HSE run on an N vacancy with added O near the interface of Si3N4 on the polar faces of Al0.25Ga0.75N, 1.4 Å into the amorphous Si3N4 from interface 2, the N face, (000-1), of Al0.25Ga0.75N against Si3N4 (remark: one site in one model) finished: net spin moment, q = +1 = 0.00 Bohr magnetons, nearest-neighbor distance of the O atom, to Si, charge state +1 = 1.618 angstrom, Q(O) from IAO analysis, charge state +1 = -0.88 e
r²SCAN+rVV10 run on GaN in the NaCl (B1) structure containing 4.17% beryllium and 4.17% zirconium on the metal sites, stress-free, one quasi-random Ga44Be2Zr2N48 cell (remark: this method missed its lab check) finished: ΔE vs. wurtzite (B4) = 804.4 meV per formula unit
r²SCAN run on hexagonal lanthanum oxide [No. 164], aluminum–zirconium defect pair (Al_La–Zr_La), charge +1 finished: Bader atomic charge at a single O site (distance to defect centre: 0.9 Å) = -1.49 e, Bader atomic charge at a single O site (distance to defect centre: 2.1 Å) = -1.52 e, mean Bader charge per atom for 2 O atoms lying 2.6 Å from the defect center = -1.38 e, mean Bader charge per atom for 2 O atoms lying 2.9 Å from the defect center = -1.52 e, mean Bader charge per atom for 2 O atoms lying 3.0 Å from the defect center = -1.42 e, mean Bader charge per atom for 2 La atoms lying 3.1 Å from the defect center = 2.09 e
harmonic transition-state theory on RPBE//rev-vdW-DF2 run on dissociation of adsorbed Rh(cyclo[C(CH₂)CHCHCHCH]) into Rh* and cyclo[C(CH₂)CHCHCHCH]* on Rh(211) (remark: an adsorbate's ring lies on the surface, and has nearly left its metal) finished: lg(k_fwd/s⁻¹) at 200 °C = 7.4, lg(k_fwd/s⁻¹) at 300 °C = 8.4, lg(k_fwd/s⁻¹) at 400 °C = 9.0
r²SCAN run on 4H-silicon carbide, chlorine–oxygen defect pair (Cl_C–Oᵢ), 4H polytype, charge 0, Cs symmetry, local vibrational mode: the only one found about its light atoms finished: harm. freq. = 1049 cm⁻¹, harmonic wavenumber after ¹⁶O → ¹⁸O isotopic substitution of the defect's oxygen = 1026 cm⁻¹
HSE run on an N vacancy with added F near the interface of Si3N4 on Si(001), 0.3 Å into the amorphous Si3N4 from interface 1 (remark: one site in one model; the defect moves or rebonds away from this site) finished: net spin moment, q = +1 = 1 Bohr magnetons, nearest-neighbor distance of the F atom, to Si, charge state +1 = 1.586 angstrom, Q(F) from IAO analysis, charge state +1 = -0.52 e, Hirshfeld spin population of the most spin-polarized atom, Si, charge state +1 = 0.39 Bohr magnetons
HSE06 on r²SCAN geometries run on amorphous In-Ga-Zn oxide (In:Ga:Zn = 1:1:2), O atom (bonded to 1 Ga and 2 Zn; 3.65 Å from the defect) at an O vacancy holding one H (charge +1; as H on metal; the missing O was bonded to 1 Ga and 2 Zn; nearest metals Ga at 1.9 Å, Zn at 1.9 Å, Zn at 2.5 Å, Ga at 3.3 Å and Zn at 3.4 Å) (remark: such values missed their lab check; a learned potential made the glass) finished: NQCC C_Q for ¹⁷O = -3.45 MHz
r²SCAN+rVV10 run on amorphous HfO2 with 6.7 OH per nm², Hf atom (in C6H17HfN2O; bonded to O and 2 N, and to 3 O of the surface) of the adsorbed product of the step O-Hf(NEtMe)3* + H2O → O-Hf(NEtMe)2(OH)* + HNEtMe (earlier: Hf(NEtMe)4 binds at O-H and loses NEtMe as HNEtMe), coverage 0.84 per nm² (remark: one small patch, and a learned potential made the glass; the product may have lower forms) finished: d_Hf-O = 1.95 angstrom, d_min(Hf–N) = 2.04 angstrom, longest Hf–N bond = 2.12 angstrom, shortest Hf(adsorbate)–O(surface) bond length = 2.12 angstrom, length of the longest bond from hafnium to surface oxygen = 2.39 angstrom, height above the topmost non-hydrogen atom of the adsorbate-free surface = -0.5 angstrom
r²SCAN run on beta-Si3N4 [P63/m], Hf on Si's site next to Hf on Si's site, in its lowest form at each charge (remark: not checked against measurements) finished: lowest principal elastic dipole moment at charge 0 (positive sign: defect expands the lattice) = 27.5 eV, median of the three elastic dipole tensor eigenvalues for the defect with charge 0 (positive when the crystal tends to expand) = 35.9 eV, largest principal value of the elastic dipole tensor in charge state 0 (positive for lattice expansion) = 49.7 eV
harmonic transition-state theory on optB88-vdW//rev-vdW-DF2 run on chd* → cyclo[CH₂CHCHCHCHCH]* + H* on Ru(0001) with 2.0 CH₂CHCHCH₂ nm⁻² preadsorbed, 1.02 nm² cell, chd: 1,3-cyclohexadiene (remark: the same calculation in rev-vdW-DF2 missed its lab check on clean surfaces' barriers; the barrier may be too high, as the path starts above the reactants' lowest state; may be too fast, as any rise to the separated fragments isn't counted) finished: lg(k_fwd/s⁻¹) at 200 °C = 9.9, lg(k_fwd/s⁻¹) at 300 °C = 10.4, lg(k_fwd/s⁻¹) at 400 °C = 10.8
PBE0-D3(BJ) on r²SCAN+rVV10 geometries run on amorphous SiO2 of ordinary density, built by bond switching, reaction Si-O + HBr → Si-Br + H-O of one molecule with one Si-O bond, lowest found in a search over such bonds (remark: barely checked against measurements; the glass is a bond-switching model; probably about 0.2 eV too low, to judge by coupled cluster on molecules; the attacked bond doesn't fully break) finished: reaction barrier measured from the free molecule and the empty glass = 0.59 eV
LAK on r²SCAN geometries run on amorphous Ga-Zn-O with Ga:Zn = 1:2, Ga atom (with a share of the trapped electrons; neighbours O at 1.88, 1.94, 1.96 and 2.11 Å; nearest metal Ga at 2.56 Å; 1.87 Å from the defect) at an O vacancy holding one H (charge -1; as H on metal; the missing O was bonded to 3 Ga; nearest metals Ga at 1.5 Å, Ga at 1.9 Å, Ga at 2.0 Å, Zn at 2.5 Å and Zn at 3.4 Å) (remark: such values missed their lab check; a learned potential made the glass; it may ionize in a larger cell; metals trap two of the electrons, and in HSE06 such forms are almost never as stable as charge +1) finished: ⁷¹Ga C_Q = -15.1 MHz, ηQ = 0.81
G0W0@ωB97X-D3(BJ)//ωB97X-D3(BJ) run on gaseous Co(allyl)(CO), name: (allyl)(carbonyl)cobalt (remark: not checked against measurements) finished: EB of occupied level 1 (numbered from the HOMO, degenerate levels grouped) = 7.0 eV, EB of occupied level 2 (numbered from the HOMO, degenerate levels grouped) = 8.0 eV, EB of occupied level 3 (numbered from the HOMO, degenerate levels grouped) = 8.2 eV, EB of occupied level 4 (numbered from the HOMO, degenerate levels grouped) = 8.2 eV, EB of occupied level 5 (numbered from the HOMO, degenerate levels grouped) = 9.4 eV, EB of occupied level 6 (numbered from the HOMO, degenerate levels grouped) = 9.6 eV
LAK on r²SCAN geometries run on amorphous Ga-Zn-O with Ga:Zn = 1:1, O atom (bonded to 3 Ga; 2.60 Å from the defect) at interstitial H (charge -1; as H on metal; nearest metals Zn at 1.6 Å, Zn at 1.7 Å, Ga at 3.2 Å, Ga at 3.2 Å and Ga at 3.5 Å) (remark: such values missed their lab check; a learned potential made the glass; usually not the lowest form at this charge; includes a lasting rearrangement of the glass) finished: NQCC C_Q for ¹⁷O = 5.95 MHz
DD-PBE0 on HSE06 geometries run on cubic BN (boron nitride) [No. 216], carbon–oxygen defect pair (C_B–O_N), charge -1, spin 1/2, about Cs symmetry, nucleus: N with 4 B at 1.54 to 1.59 Å, 2.42 Å from the atom with the most spin finished: isotropic ¹⁴N hfcc = 5.84 MHz, dipolar hyperfine coupling T of ¹⁴N (A∥ = A_iso + 2T) = 0.86 MHz, ¹⁴N nuclear quadrupole coupling constant = -0.55 MHz, ∫(ρ↑ − ρ↓) dV over the atom's Voronoi cell = 0.016 electrons
r²SCAN+rVV10 run on lone S atom on free-standing monolayer h-BN with a four-atom defect hole consisting of one B site and its three neighbouring sites (remark: not checked against measurements; roughly relaxed, and needn't be a minimum or a saddle) finished: energy at the narrowest point of the widest pore, relative to the free atom = 1.15 eV